Simulation summary

| crystal | space group | case | theory | remark | highest-frequency Γ mode without LO–TO splitting [cm-1] | lab value |
|---|---|---|---|---|---|---|
| CaCl2 | Fm-3m | - | GGA-PBEsol | without LO-TO splitting | 194 | - |
| NiPtCoMn | Pmmm | - | MACE-MPA-0 (machine-learned potential) | without LO-TO splitting | 245 | - |
| HgZnBr4 | - | 2D form | GGA-PBEsol | without LO-TO splitting | 183 | - |
| GeO2 | C2221 | - | GGA-PBE | without LO-TO splitting | 1002 | GeO2 (rutile, P42/mnm): highest zone-centre phonon = 870 cm⁻¹ (single crystal, B2g, Raman) |
| HfSi4C5 | P3m1 | - | GFN1-xTB (tight binding) | without LO-TO splitting | 855 | - |
| SnBaO2Se | P4/mmm | - | GGA-PBE | without LO-TO splitting | 359 | - |
| CrMoO6 | P4mm | - | GGA-PBEsol | without LO-TO splitting | 1048 | - |
| MnB2 | P6/mmm | (11-20) in-plane biaxial strain of -2.4% | GGA-PBE | not the ground state; without LO-TO splitting | 928 | - |